Computed values

- adsorbed Ru(cyclo-CH₂CHCHCHCHCH) on the (0001) facet of ruthenium: r²SCAN+rVV10//rev-vdW-DF2 (remark: the same calculation in rev-vdW-DF2 missed its lab check) E_f [reference phases: Ru(s), CH₄(g), H₂(g)] 6.30 eV
- molybdenum (space group Im-3m), neutral vacancy (V_{Mo}): DFT (r2SCAN) (remark: not checked against measurements) formation energy 3.11 eV
- BHOC(CH₃)(CHC(CH₃)(O))* on Rh(211): optB88-vdW//rev-vdW-DF2 (remark: the same calculation in rev-vdW-DF2 missed its lab check; a bond is so stretched that an adsorbate may be little more than its pieces; some starts fell apart, so it may be short-lived) E_form using BH₃, H₂O, CH₄ and H₂ gases as references 1.38 eV
- interstitial O in amorphous InGaZnO4 of low density (5.53 g/cm³), at a site where it rests at charge 0 as a peroxide ion, with O bonded to Zn at 1.96 Å, In at 2.13 Å, and O bonded to In at 2.18 Å, In at 2.24 Å, In at 2.33 Å, Fermi level at the conduction band minimum, against ½O2: DD-PBE0 (remark: a learned potential made the glass; not checked against measurements, and a related check on crystals missed; one site in one model; includes a lasting rearrangement of the glass) defect formation energy, q = -2 -1.79 eV
- N(CH₃)₂ adsorbed on the Ir(111) surface: RPBE//rev-vdW-DF2 (remark: the same calculation in rev-vdW-DF2 missed its lab check) E_f [CH₄(g)/NH₃(g)/H₂(g) reference] 2.56 eV